{"formula": "gaseous Ag(PH3)", "case": "name: (phosphine)silver", "xc": "ωB97X-D3(BJ)", "zero-point vibrational energy [eV]": 0.688, "lowest harmonic vibrational frequency [cm^-1]": 110, "max. harmonic vib. freq. [cm^-1]": 2489}
{"formula": "gaseous IBr", "case": "name: iodine monobromide", "xc": "ωB97X-D3(BJ)", "zero-point vibrational energy [eV]": 0.018, "vibrational constant ωe [cm^-1]": 296}
{"formula": "gaseous Rh(allyl)(CO)2⁻", "case": "doublet, anion of: (allyl)dicarbonylrhodium", "xc": "ωB97X-D3(BJ)", "zero-point vibrational energy [eV]": 2.301}
{"formula": "gaseous Mo(C4H6)(CO)3⁻", "case": "doublet, anion of: (butadiene)tricarbonylmolybdenum", "xc": "ωB97X-D3(BJ)", "zero-point vibrational energy [eV]": 3.034}
{"formula": "gaseous OsF", "case": "name: osmium monofluoride", "xc": "ωB97X-D3(BJ)", "zero-point vibrational energy [eV]": 0.042, "vibrational constant ωe [cm^-1]": 683}
{"formula": "gaseous Co(OAc)⁻", "case": "quartet, rearranged, anion of: (acetato)cobalt", "xc": "ωB97X-D3(BJ)", "zero-point vibrational energy [eV]": 1.364, "lowest harmonic vibrational frequency [cm^-1]": 58, "max. harmonic vib. freq. [cm^-1]": 3156}
{"formula": "gaseous BMe(OMe)2", "case": "name: dimethoxy(methyl)borane", "xc": "ωB97X-D3(BJ)", "zero-point vibrational energy [eV]": 3.474}
{"formula": "gaseous SiBr(OMe)⁺", "case": "doublet, cation of: bromo(methoxo)silicon", "xc": "ωB97X-D3(BJ)", "zero-point vibrational energy [eV]": 1.198, "lowest harmonic vibrational frequency [cm^-1]": 55, "max. harmonic vib. freq. [cm^-1]": 3221}